According to r²SCAN+U, Ni₂InRuO₆ in R3 has an average volume per atom of 10.8 Å³/atom.
According to DFT-r2SCAN, monoclinic copper(II) niobate in P2₁/c has a highest magnetic moment on any atom of 0.69 μB, a magnetization of 0.00 T and a ferromagnetic stabilization energy relative to the lowest competing magnetic order of -2.9 meV per magnetic atom.